compound, space group, functional, result
CoTaTe3, P2_1/m, r2SCAN+rVV10, states at the Fermi level 0.35 per eV per atom
BaPuF5, P4/mmm, r²SCAN, electron effective mass 38.00 electron masses
NiRhPt2, P4/mmm, r²SCAN, calculated band gap 0.00 eV
TiCu3Ga, Cmcm, r²SCAN, states at the Fermi level per eV per atom of its element (Ti 3d) 1.07; states at the Fermi level per eV per atom of its element (Cu 3d) 0.098; states at the Fermi level per eV per atom of its element (Ga 4s) 0.025; states at the Fermi level per eV per atom of its element (Ga 4p) 0.16
BaLaAs2S6, P21/c, r2SCAN+rVV10, "band centre from the valence band top (filled shells, As 4s) -10.37 eV; electrons per atom (filled shells, As 4p) 2.7; electrons per atom (filled shells, S 3p) 4.6; band centre from the valence band top (filled shells, S 3p) -2.71 eV"
Sc3PdPt2In3, P-62m, r²SCAN, "electrons per atom (filled shells, In 5s) 1.2; band centre from the Fermi level (filled shells, In 5s) -6.05 eV; electrons per atom (filled shells, In 5p) 2.4; band centre from the Fermi level (filled shells, In 5p) -2.75 eV"
RbTiPo2, C2/c, HSE06, calculated least direct gap 1.68 eV; calculated band gap with spin-orbit coupling 1.61 eV
MoAl3, Immm, r²SCAN, magnetic moment 0.00 μB per atom